Calculated properties

When Ru<sub>4</sub>MgSr<sub>10</sub>O<sub>20</sub> (#87) is calculated with r2SCAN, the electron DOS effective mass is 8.7 m₀, the conduction-band effective DOS at 300 K is 6.5e+20 cm^-3, the ΔE to next CB (same spin) is 0.13 eV, the m<sub>h</sub> is 8.3 m₀, the effective hole mass for density of states calculations is 10 m₀ and the 300 K effective density of valence-band states N<sub>V</sub> is 8.2e+20 cm^-3.
We ran r²SCAN+rVV10 on RbAuI2Br (C2/m) and found that its electron DOS effective mass is 0.87 m₀, its conduction-band effective DOS at 300 K is 2e+19 cm^-3, its E<sub>CB2</sub> − E<sub>CB1</sub> is 2.46 eV, its m<sub>h</sub> is 0.28 m₀, its effective hole mass for density of states calculations is 0.81 m₀ and its 300 K effective density of valence-band states N<sub>V</sub> is 1.8e+19 cm^-3.
When Mn<sub>2</sub>KRbBr<sub>6</sub> (#15) is calculated with r²SCAN+U+rVV10, the electron DOS effective mass is 0.50 m₀, the conduction-band effective DOS at 300 K is 8.8e+18 cm^-3, the ΔE to next CB (same spin) is 0.29 eV, the m<sub>h</sub> is 14 m₀, the effective hole mass for density of states calculations is 9.3 m₀ and the 300 K effective density of valence-band states N<sub>V</sub> is 7.1e+20 cm^-3.
We ran r²SCAN+rVV10 on C24H12B2N4O4 (P-1) and found that its electron DOS effective mass is 5.9 m₀, its conduction-band effective DOS at 300 K is 3.6e+20 cm^-3, its E<sub>CB2</sub> − E<sub>CB1</sub> is 2.75 eV, its m<sub>h</sub> is 14 m₀, its effective hole mass for density of states calculations is 12 m₀ and its 300 K effective density of valence-band states N<sub>V</sub> is 1.1e+21 cm^-3.
When Sc<sub>2</sub>Cu<sub>2</sub>Ra<sub>4</sub>O<sub>9</sub> (#69) is calculated with r2SCAN, the electron DOS effective mass is 13 m₀, the conduction-band effective DOS at 300 K is 1.2e+21 cm^-3, the ΔE to next CB (same spin) is 0.00 eV, the m<sub>h</sub> is 2.7 m₀, the effective hole mass for density of states calculations is 5.1 m₀ and the 300 K effective density of valence-band states N<sub>V</sub> is 2.9e+20 cm^-3.
We ran r2SCAN on Rh<sub>2</sub>InBa<sub>3</sub>O<sub>9</sub> (#194) and found that its electron DOS effective mass is 9.0 m₀, its conduction-band effective DOS at 300 K is 6.8e+20 cm^-3, its ΔE to next CB (same spin) is 0.00 eV, its m<sub>h</sub> is 4.4 m₀, its effective hole mass for density of states calculations is 8.8 m₀ and its 300 K effective density of valence-band states N<sub>V</sub> is 6.5e+20 cm^-3.
When CrLi<sub>3</sub>O<sub>4</sub> (#19) is calculated with r²SCAN+U, the electron DOS effective mass is 15 m₀, the conduction-band effective DOS at 300 K is 1.4e+21 cm^-3, the ΔE to next CB (same spin) is 0.00 eV, the energy of the opposite-spin conduction band minimum above the CBM is 0.94 eV, the m<sub>h</sub> is 13 m₀ and the effective hole mass for density of states calculations is 11 m₀.
We ran r²SCAN+rVV10 on BeTe (#166) and found that its electron DOS effective mass is 2.4 m₀, its conduction-band effective DOS at 300 K is 9.6e+19 cm^-3, its E<sub>CB2</sub> − E<sub>CB1</sub> is 0.51 eV, its m<sub>h</sub> is 0.63 m₀, its effective hole mass for density of states calculations is 1.5 m₀ and its 300 K effective density of valence-band states N<sub>V</sub> is 4.4e+19 cm^-3.
We ran r2SCAN on Ba<sub>3</sub>Be<sub>2</sub>B<sub>5</sub>O<sub>13</sub>H (#8) and found that its electron DOS effective mass is 0.68 m₀, its conduction-band effective DOS at 300 K is 1.4e+19 cm^-3, its E<sub>CB2</sub> − E<sub>CB1</sub> is 1.15 eV, its m<sub>h</sub> is 3.6 m₀, its effective hole mass for density of states calculations is 3.3 m₀ and its 300 K effective density of valence-band states N<sub>V</sub> is 1.5e+20 cm^-3.
We ran r2SCAN on NpAcN<sub>3</sub> (#167) and found that its electron DOS effective mass is 0.97 m₀, its conduction-band effective DOS at 300 K is 2.4e+19 cm^-3, its ΔE to next CB (same spin) is 0.02 eV, its m<sub>h</sub> is 1.0 m₀, its effective hole mass for density of states calculations is 1.7 m₀ and its 300 K effective density of valence-band states N<sub>V</sub> is 5.3e+19 cm^-3.
When Pu<sub>2</sub>YTl<sub>3</sub>Se<sub>6</sub> (#12) is calculated with r²SCAN+rVV10, the electron DOS effective mass is 6.6 m₀, the conduction-band effective DOS at 300 K is 4.3e+20 cm^-3, the ΔE to next CB (same spin) is 0.02 eV, the m<sub>h</sub> is 25 m₀, the effective hole mass for density of states calculations is 9.3 m₀ and the 300 K effective density of valence-band states N<sub>V</sub> is 7.1e+20 cm^-3.
When Rb5SbS4Br2 (Amm2) is calculated with r²SCAN+rVV10, the electron DOS effective mass is 1.2 m₀, the conduction-band effective DOS at 300 K is 3.4e+19 cm^-3, the E<sub>CB2</sub> − E<sub>CB1</sub> is 1.08 eV, the m<sub>h</sub> is 4.0 m₀, the effective hole mass for density of states calculations is 4.5 m₀ and the 300 K effective density of valence-band states N<sub>V</sub> is 2.4e+20 cm^-3.